Compound; Space group; System; Theory; Remark; Result
wolframite-type magnesium molybdate; -; Ag on the Mo site (Ag_{Mo}), 1 of 4 replaced; HSE06; doubtful: it includes the strain energy of another functional's geometry; substitution energy 13.24 eV
Co (cobalt); P6/mmm; (0001) face, t_film = 10.4 Å; HSE06; doubtful: the cells may be in different spin or electronic states, so their differences needn't come from the stated change; "density of states within about 0.2 eV of the Fermi energy 0.308 states/eV per atom; spin polarization around the Fermi energy -30.02 %; maximum spin magnetic moment on a single atom 2.210 Bohr magnetons"
Mg2Pd4Pt2B; I4/mmm; -; PBEsol; -; average volume per atom 14.3 Å³ per atom
(001) Ti2NbCo3 surface; Imma; t_film = 11.7 Å; PBEsol; -; density of states within about 0.2 eV of the Fermi energy 0.941 states/eV per atom
(10-11) Co4Cu surface; R-3m; t_film = 6.4 Å; r²SCAN; -; net spin moment 1.50 μB per atom
HfSnSSe3; -; neutral Se vacancy (site 3 of 3) in a sheet, 24-atom cell; HSE06; -; "computed widest gap in the density of states around EF 1.198 eV; computed HOMO-LUMO gap 1.198 eV"
NaLi2LaBi2; C2/m; -; r²SCAN; -; "a-axis length 8.349 Å; b-axis length 4.819 Å; c-axis length 7.759 Å"
Ca3MgAg2; P4/mmm; (101) surface, 10.4 Å film; r²SCAN; -; surface energy 0.77 J m-2